Computed values

We ran HISS on V_O with added S near the a-SiO₂/a-InGaZnO₄ interface (z = 0.7 Å into amorphous InGaZnO₄, with z = 0 at interface 2) (remark: one site in one model; not checked against measurements) and found that its binding energy (positive if bound) relative to a free S atom (charge +1 before and after) is 2.77 eV and its binding energy (positive if bound) relative to a free S atom (charge 0 before and after) is 4.83 eV.
We ran HISS on V_O with added S near the a-HfO₂/a-In₂O₃ interface (z = 6.5 Å into amorphous In₂O₃, with z = 0 at interface 1) (remark: one site in one model; a lower structure may be missing; not checked against measurements) and found that its binding energy (positive if bound) relative to a free S atom (charge +2 before and after) is 2.55 eV, its binding energy (positive if bound) relative to a free S atom (Fermi level at mid-gap of amorphous In2O3) is 2.55 eV and its binding energy (positive if bound) relative to a free S atom (Fermi level at the CBM of amorphous In2O3) is 4.56 eV.
We ran r2SCAN meta-GGA on a Si dangling bond (backed by two O and one Si) with added S near the interface of SiO2 on Si(001) (model 2) (z = 0.9 Å into amorphous SiO₂, with z = 0 at interface 1) (remark: one site in one model; the defect moves or rebonds away from this site; the site was built around H, so may be tight; a lower structure may be missing; the passivant also bonds to other atoms; includes a wider rearrangement of the stack; its rebonding leaves an atom further out short of a bond; not checked against measurements) and found that its binding energy (positive if bound) relative to a free S atom (Fermi level at the VBM of Si) is 2.53 eV.
We ran HSE06 hybrid DFT on an O vacancy with added S near the interface of HfO2 on Si(001) (0.3 Å into the amorphous HfO2 from interface 1, the upper (001) face of Si against HfO2) (remark: one site in one model; the defect moves or rebonds away from this site; a nearby site is lower; not checked against measurements) and found that its binding energy (positive if bound) relative to a free S atom (charge 0 before and after) is 4.50 eV and its binding energy (positive if bound) relative to a free S atom (Fermi level at the CBM of Si) is 4.50 eV.